Calculated properties

AsBrS (space group P21/m), atomically thin sheet, 1-layer slab
functional: HISS
ionization potential: 7.05 eV

NbO5V (space group P21/m), (010) slab, 9.2 Å thin film
functional: DFT (PBEsol)
ionization potential: 6.54 eV

KO (space group Cmce), (110) slab, 4.8 Å thin film
functional: PBEsol+D3(BJ)
ionization potential: 2.10 eV

CaTl2Br4 (space group C2/m), (001) surface, 15.8 Å film
functional: DFT (PBEsol)
ionization potential: 6.10 eV

AsBaHMg (space group P3m1), (11-20) slab, 4.5 Å thin film
functional: TASK
ionization potential: 3.22 eV

CdF6Zr (space group Fm-3m), (001) slab, 8.4 Å thin film
functional: GAM
ionization potential: 9.85 eV

Ag2SrTe2 (space group P-3m1), (10-11) slab, 10.6 Å thin film
functional: N12
ionization potential: 4.08 eV

ordered Mg0.5Cd0.25Zn0.25O (space group P3m1), (11-20) slab, 8.3 Å thin film
functional: DFT (LDA)
ionization potential: 5.79 eV